We ran PBEsol on the (100) facet of PtB in I4/mmm, #139 (7.6 Å thick film) and found that its WF is 5.20 eV. When the (11-20) facet of CaNiO$_3$ in R-3c, #167 (5.3 Å thick film) is calculated with PBEsol, the WF is 5.64 eV. When the (100) facet of Zr$_2$WGe$_2$ in P4/mbm, #127 (10.2 Å thick film) is calculated with TASK, the WF is 3.64 eV. When the (100) surface of Sc4Ge2O in I4/mmm (8.3 Å film) is calculated with PBEsol, the WF is 3.16 eV. We ran LDA on the (110) facet of TiNb$_2$Mo in F-43m, #216 (4.5 Å thick film) and found that its WF is 4.17 eV. We ran HSE06 on the (11-20) facet of NiAgCu$_4$Al$_2$ in R3m, #160 (8.3 Å thick film) and found that its WF is 4.72 eV. When a (110) film of Mn$_2$Fe$_3$Co$_2$ (~11 Å thick, indexed on the ordered crystal's axes, outermost Co replaced by Pd) is calculated with PBEsol, the WF is 4.68 eV. We ran PBEsol on a (100) film of La$_3$Pd (~7 Å thick) and found that its WF is 2.98 eV.